* amorphous SiO<sub>2</sub> with a surface OH concentration of 4.1 × 10¹⁴ cm⁻², etch step (*O)SiF3 + CF2(g) → SiF3-CF2-*O (CF2 inserting into the Si-O back bond; once the site has reacted with 2 HF), four-coordinate silicon site, initial bond distances 1.56, 1.57 and 1.57 Å to fluorine and 1.60 Å to oxygen, 1.45 nm² cell: r2SCAN+rVV10 (remark: not checked against measurements; one patch of a glass that a learned potential made; one site of one small amorphous model; the surface is metastable, as it has a lower form) initial-state adsorption energy E<sub>ads</sub> (negative values indicate binding) -0.43 eV, ΔE<sub>rxn</sub> (separated reactants → product) -0.89 eV, reaction energy relative to the separated reactants, at the most favorable site found -1.00 eV
* fluorine-terminated Si(001)-2×1 surface, reaction H2(g) + F* → H* + HF(g) (exchange with a surface group; the two bonds swap partners) at a surface Si atom, in-plane supercell area 2.36 nm²: ωB97M-V//r2SCAN+rVV10 (remark: not checked against measurements) binding energy before reaction (negative if bound) -0.08 eV, reaction energy ΔE, separated reactants → separated products 0.84 eV, ΔE<sub>rxn</sub> from the separated reactants to the adsorbed products, prior to desorption 0.45 eV, desorption energy E<sub>des</sub> (gaseous product) 0.39 eV
* 4H-polytype SiC(0001) otherwise covered by H, reaction H(g) + F* → HF(g) (abstraction by a radical) at a surface Si atom, H bonded to a neighbouring Si, A = 0.98 nm² per cell: HSE06-D3(BJ)//r2SCAN+rVV10 with a CCSD(T) cluster correction (remark: not checked against measurements) binding energy before reaction (negative if bound) -0.02 eV, reaction energy ΔE, separated reactants → separated products 0.73 eV, ΔE<sub>rxn</sub> from the separated reactants to the adsorbed products, prior to desorption 0.65 eV, desorption energy E<sub>des</sub> (gaseous product) 0.09 eV
* clean Ge(001)-(2×1) under −1.5% biaxial strain, reaction Si2H6(g) → Si2H5* + H* (dissociative adsorption) at the two atoms of one dimer (bare Ge and bare Ge), in-plane supercell area 2.48 nm²: RPBE//r2SCAN+rVV10 (remark: not checked against measurements) binding energy before reaction (negative if bound) 0.43 eV, reaction energy ΔE, separated reactants → product -0.68 eV
* 2×1-reconstructed Si(001) with rebonded SB steps, otherwise H-terminated, reaction SiH2Cl2(g) → SiHCl2* + H* (dissociative adsorption; SiHCl2 goes to the Ge atom and H to the Si atom) at two neighbouring rebonded atoms at a step's foot (bare Si and bare Ge), in-plane supercell area 4.73 nm²: HSE06-D3(BJ)//r2SCAN+rVV10 (remark: not checked against measurements) binding energy before reaction (negative if bound) -0.55 eV, reaction energy ΔE, separated reactants → product -2.64 eV